Calculated properties

crystal, method, remark, result
CH₃C(CH₂)NC adsorbed on the Ni/Si termination of NiSi(111), rev-vdW-DF2, the surface itself rearranges, shortest bond from adsorbate C to surface Ni 1.88 Å; shortest bond from adsorbate C to surface Si 1.89 Å; shortest bond from adsorbate N to surface Si 1.86 Å; longest C-N bond length within the adsorbate 1.51 Å; longest C-C bond length within the adsorbate 1.54 Å
adsorbed CH₃ on Ni(111), rev-vdW-DF2, -, shortest bond from adsorbate C to surface Ni 2.09 Å; C-H bond length within the adsorbate 1.12 Å
CH₃N(C)CH₃ adsorbed on the Al/Ni termination of NiAl(110), rev-vdW-DF2, -, shortest bond from adsorbate C to surface Ni 1.91 Å; shortest bond from adsorbate C to surface Al 2.32 Å; longest C-N bond length within the adsorbate 1.46 Å
cyclo[CH2CH2CHCHCH] adsorbed on Ni-terminated δ-Ni2Si(100) (axes b < a < c), rev-vdW-DF2, -, shortest bond from adsorbate C to surface Ni 2.05 Å; longest C-C bond length within the adsorbate 1.55 Å